First-principles data

[DFT-r2SCAN] LiCa3Ni8O16 (P1), (30-2) surface (remark: perhaps lowered by a distortion): surface energy = 1.40 J m-2
[r2SCAN+rVV10] YBiTe(111) surface (P4/nmm, #129): surface energy = 0.62 J m-2
[DFT-r2SCAN] TaMoNiBe3(01-12) surface (R3m, #160), ISPIN = 1: surface energy = 2.96 J m-2
[r2SCAN+rVV10] Bi2TeS2(0001) surface (R3m, #160): surface energy = 0.18 J m-2
[r2SCAN+rVV10] HgPoS2 (R-3m), (0001) surface: surface energy = 0.19 J m-2
[DFT-r2SCAN] Ge3SiO8(101) surface (P21/c, #14): surface energy = 1.19 J m-2
[r2SCAN+rVV10] Li2ZnSnTe4 (I-4), (101) surface (remark: may be polar): surface energy = 0.44 J m-2
[DFT-r2SCAN] CuAu-ordered GaAlAs2(100) surface (P-4m2, #115): surface energy = 0.79 J m-2
[r2SCAN+rVV10] Ba4PdP2(001) surface (I-42d, #122) (remark: perhaps lowered by a distortion): surface energy = 0.67 J m-2
[r2SCAN+rVV10] NdBiTe(001) surface (P4/nmm, #129): surface energy = 0.55 J m-2
[DFT-r2SCAN] ZrNb3(100) surface (Fm-3m, #225): surface energy = 2.03 J m-2
[DFT-r2SCAN] Be2Mn2Al3Rh5Se16(001) surface (P2/m, #10): surface energy = 0.59 J m-2
[DFT-r2SCAN] La2W2O9(100) surface (P-1, #2): surface energy = 0.61 J m-2
[DFT-r2SCAN] Ag2PdO3(11-20) surface (R3c, #161): surface energy = 0.71 J m-2
[r2SCAN+rVV10] Na2InAlSn4(110) surface (P21, #4) (remark: may be polar): surface energy = 0.68 J m-2
[r2SCAN+rVV10] LiLa3Y3Al3Te2Se12(10-11) surface (P3, #143): surface energy = 0.70 J m-2
[r2SCAN+rVV10] Cd3In4Al(213) surface (I4/mmm, #139): surface energy = 0.60 J m-2
[r2SCAN+rVV10] TlAgTe2(103) surface (I-42d, #122): surface energy = 0.38 J m-2
[DFT-r2SCAN] bismuth niobate(110) surface (P2/c, #13): surface energy = 0.56 J m-2
[DFT-r2SCAN] CrTc2C2(20-21) surface (P63/mmc, #194), ISPIN = 1: surface energy = 3.30 J m-2
[r2SCAN+rVV10] NaPrGeTeS2 (P3m1), (01-12) surface: surface energy = 0.50 J m-2
[DFT-r2SCAN] Sc3ZrTc8 (P3m1), (11-20) surface: surface energy = 2.45 J m-2
[DFT-r2SCAN] Ga4Zr3O12(20-1) surface (C2/m, #12): surface energy = 1.14 J m-2
[DFT-r2SCAN] RbTeO3(20-1) surface (C2/c, #15): surface energy = 0.37 J m-2
[DFT-r2SCAN] Mg7ZnO8(100) surface (Fm-3m, #225): surface energy = 1.06 J m-2
[r2SCAN+rVV10] PaOs3B(10-10) surface (P63/mmc, #194): surface energy = 3.01 J m-2
[DFT-r2SCAN] GaRh3S6 (P21), (111) surface (remark: may be polar): surface energy = 1.01 J m-2
[r2SCAN+U+rVV10] Cu2SiC2O2F6(01-13) surface (P-3, #147): surface energy = 0.16 J m-2
[DFT-r2SCAN] Mo2GeAs(20-21) surface (P-6m2, #187): surface energy = 1.66 J m-2
[r2SCAN+rVV10] MgCdI4 (P-3m1), (01-14) surface: surface energy = 0.21 J m-2
[r2SCAN+rVV10] BeZn2SnP2Te2(100) surface (P-4m2, #115) (remark: may be polar): surface energy = 0.77 J m-2
[DFT-r2SCAN] Sr3AgHClF3(001) surface (Imm2, #44): surface energy = 0.08 J m-2